Calculated properties

compound; space group; system; theory; surface formation energy [J/m2]
ordered Cs0.5Na3.5Br; P4/mmm, #123; (1 1 0) facet; r2SCAN+rVV10; 0.23